First-principles data

formula	space group	system	method	remark	isotropic hyperfine coupling constant of ⁶⁷Zn [MHz]	⁶⁷Zn anisotropic hyperfine constant b (A∥ = a + 2b) [MHz]
wurtzite ZnO	P63mc	Ag on Zn's site next to N on O's site, charge -1, spin 1/2, about C3v symmetry, nucleus: Zn with 1 N at 1.92 Å and 3 O at 1.99 to 2.02 Å, 1.92 Å from the atom with the most spin, mean of 3 alike	HSE06	the isotropic part lacks core polarization	-19.8	-1.84
zinc-blende SiGe	-	point defect Zn_Si, an ordered alloy, charge -1, spin 1/2, about Cs symmetry, nucleus: Zn with 4 Ge at 2.38 to 2.50 Å, part of the defect, 2.5 Å from the atom with the most spin	PBEsol on HSE06 geometries	probably depends on the cell's size; the isotropic part lacks core polarization	-1.45	5.01
InGaZnO4	P2/m	N on O's site next to N on O's site, Ga and Zn ordered in rows, charge +2, spin 1, on the O site with 2 Ga and 2 Zn at a mean 1.99 Å and the O site with 3 In and 1 Zn at a mean 2.12 Å, about C1 symmetry, nucleus: Zn with 3 O at 1.96 to 2.00 Å and 1 N at 2.08 Å, 2.83 Å from the atom with the most spin	DD-PBE0 on HSE06 geometries	the ground state is unsure; the isotropic part lacks core polarization	28.9	2.58
C	Fd-3m	Zn on C's site, charge +1, spin 3/2, about Td symmetry, nucleus: Zn with 4 C at 1.82 Å, part of the defect, 1.82 Å from the atom with the most spin	PBEsol on HSE06 geometries	the isotropic part lacks core polarization	-19.2	0.00
rutile SnO2	P42/mnm	Ta on Sn's site next to Zn on Sn's site, charge +1, spin 1, about C1 symmetry, nucleus: Zn with 4 O at 1.94 to 2.22 Å, part of the defect, 2.31 Å from the atom with the most spin	DD-PBE0 on HSE06 geometries	the isotropic part lacks core polarization	-6.81	0.36
rutile (TiO2)	-	point defect Zn_Ti, charge -1, spin 1/2, about Cs symmetry, nucleus: Zn with 6 O at 2.05 to 2.11 Å, part of the defect, 2.11 Å from the atom with the most spin	DD-PBE0 on HSE06 geometries	this charge is never the stable one; the isotropic part lacks core polarization	-10.1	-0.63